{"formula": "tetragonal ScHfTi2P2", "sg": "I4mm", "xc": "DFT-r2SCAN", "formation energy from the elements [eV atom⁻¹]": -1.22}
{"formula": "cubic Ba3SnTe4", "sg": "Pm-3m", "xc": "PET-OMAD-S (machine-learned potential)", "formation energy from the elements [eV atom⁻¹]": -1.34}
{"formula": "VZn3", "sg": "Pm-3m", "xc": "DFT-PBEsol", "formation energy from the elements [eV atom⁻¹]": -0.07}
{"formula": "tetragonal NbRh2Al3", "sg": "P4/mmm", "xc": "DFT-HSE06", "formation energy from the elements [eV atom⁻¹]": -1.03}
{"formula": "tetragonal RuIrGa2", "sg": "P4/mmm", "xc": "DFT-PBEsol", "formation energy from the elements [eV atom⁻¹]": -0.41}
{"formula": "NbSnS2Se2", "sg": "P-6m2", "xc": "DFT (LDA)", "formation energy from the elements [eV atom⁻¹]": -0.65}
{"formula": "hexagonal CuInBi", "sg": "P6_3mc", "xc": "MS2", "remark": "doubtful: it includes the strain energy of another functional's geometry", "formation energy from the elements [eV atom⁻¹]": 0.11}
{"formula": "NiGe2", "sg": "Pnnm", "xc": "DFT-HSE06", "formation energy from the elements [eV atom⁻¹]": -0.13}
{"formula": "BaCaCdTe3", "sg": "Cmcm", "xc": "DFT (LDA)", "remark": "doubtful: it includes the strain energy of another functional's geometry", "formation energy from the elements [eV atom⁻¹]": -1.26}
{"formula": "cubic In2MnZnF6", "sg": "Fm-3m", "xc": "OFR2", "remark": "doubtful: it includes the strain energy of another functional's geometry", "formation energy from the elements [eV atom⁻¹]": -2.03}
{"formula": "tetragonal BaAg3In", "sg": "I4mm", "xc": "DFT-HSE06", "formation energy from the elements [eV atom⁻¹]": -0.23}
{"formula": "trigonal Ti2W4CN5", "sg": "P3m1", "xc": "DFT-PBEsol", "formation energy from the elements [eV atom⁻¹]": -0.75}
{"formula": "tetragonal ZrTi2CdIn2", "sg": "I4/mmm", "xc": "DFT (LDA)", "remark": "doubtful: it includes the strain energy of another functional's geometry", "formation energy from the elements [eV atom⁻¹]": -0.21}
{"formula": "K6B2Sb2AsP", "sg": "P1", "xc": "PBEsol+D3(BJ)", "remark": "doubtful: it includes the strain energy of another functional's geometry", "formation energy from the elements [eV atom⁻¹]": -0.23}
{"formula": "trigonal GaAlPBi", "sg": "P3m1", "xc": "DFT-HSE06", "remark": "doubtful: it includes the strain energy of another functional's geometry", "formation energy from the elements [eV atom⁻¹]": -0.22}
{"formula": "MgCdSSe", "sg": "Pmm2", "xc": "DFT (LDA)", "formation energy from the elements [eV atom⁻¹]": -0.99}
{"formula": "Pd2CuAl4", "sg": "P4/mmm", "xc": "DFT-r2SCAN", "formation energy from the elements [eV atom⁻¹]": -0.61}
{"formula": "MgZn2As2", "sg": "P-3m1", "xc": "MS2", "remark": "doubtful: it includes the strain energy of another functional's geometry", "formation energy from the elements [eV atom⁻¹]": -0.32}
{"formula": "tetragonal LaAgIn3", "sg": "I4mm", "xc": "DFT-HSE06", "remark": "doubtful: it includes the strain energy of another functional's geometry", "formation energy from the elements [eV atom⁻¹]": -0.46}
{"formula": "triclinic Lu3CuO6", "sg": "P-1", "xc": "SevenNet-l3i5 (machine-learned potential)", "formation energy from the elements [eV atom⁻¹]": -2.88}
{"formula": "cubic CaGeF6", "sg": "Fm-3m", "xc": "DFT (LDA)", "remark": "doubtful: it includes the strain energy of another functional's geometry", "formation energy from the elements [eV atom⁻¹]": -3.24}
{"formula": "monoclinic HfPt2S3Se3", "sg": "Cm", "xc": "DFT (LDA)", "remark": "doubtful: it includes the strain energy of another functional's geometry", "formation energy from the elements [eV atom⁻¹]": -0.78}
{"formula": "hexagonal Zr4GeC2P", "sg": "P-6m2", "xc": "DFT-r2SCAN", "formation energy from the elements [eV atom⁻¹]": -1.11}
{"formula": "rhombohedral Cd2Al3InO8", "sg": "R-3m", "xc": "DFT-r2SCAN", "formation energy from the elements [eV atom⁻¹]": -2.43}
{"formula": "tetragonal ZrAg2In4", "sg": "P4/mmm", "xc": "DFT-PBEsol", "formation energy from the elements [eV atom⁻¹]": -0.18}
{"formula": "La3Sb2S", "sg": "P-3m1", "xc": "r²SCAN+SOC", "formation energy from the elements [eV atom⁻¹]": -1.81}
{"formula": "Pt4AgCu5", "sg": "Pmmm", "xc": "optB88-vdW", "remark": "doubtful: it includes the strain energy of another functional's geometry", "formation energy from the elements [eV atom⁻¹]": -0.07}
{"formula": "orthorhombic LaSi3", "sg": "Pmmn", "xc": "DFT-r2SCAN", "formation energy from the elements [eV atom⁻¹]": -0.25}
{"formula": "orthorhombic MgHgO2", "sg": "Pmmn", "xc": "DFT-r2SCAN", "formation energy from the elements [eV atom⁻¹]": -1.56}
{"formula": "tetragonal ScZrCoZn", "sg": "P4mm", "xc": "DFT-PBEsol", "formation energy from the elements [eV atom⁻¹]": -0.33}
{"formula": "tetragonal LaTaSi", "sg": "P4/nmm", "xc": "DFT-PBEsol", "formation energy from the elements [eV atom⁻¹]": -0.54}
{"formula": "tetragonal Mg2SnGeN4", "sg": "I-4", "xc": "DFT-HSE06", "formation energy from the elements [eV atom⁻¹]": -0.46}